Simulation summary

Q: What does r2SCAN give for SiGe (F-43m) with Mn on 1.56% of the Si sites (3.7×10²⁰ cm⁻³) (ordered alloy, periodic array of neutral dopants, at the undoped r2SCAN lattice, site symmetry -43m) (remark: not checked against measurements)?
A: The mean nearest-neighbor distance of Mn is 2.451 Å, the displacement of Mn from the lattice site is 0.00 Å, the magnetic moment per dopant is 3.02 μB and the mean nearest-neighbor distance of the replaced atom in the undoped host is 2.402 Å.